Computed values

Sr4GdSn11O16 (space group P1)
functional: r²SCAN
density: 5.77 g/cm³
energy above competing phases: 162 meV/atom
cohesive energy: 4.81 eV/atom

YPa3N4 (space group P4/nmm)
functional: r²SCAN
density: 11.60 g/cm³
energy above competing phases: 9 meV/atom
cohesive energy: 7.13 eV/atom
states at Fermi level: 0.49 per eV per atom

L12 Ni3Sn
functional: r²SCAN
density: 9.76 g/cm³
energy above competing phases: 6 meV/atom
cohesive energy: 4.43 eV/atom
states at Fermi level: 0.53 per eV per atom

Tc2AlGe3 (space group Amm2)
functional: r²SCAN
density: 8.47 g/cm³
energy above competing phases: 110 meV/atom
cohesive energy: 4.84 eV/atom
states at Fermi level: 0.36 per eV per atom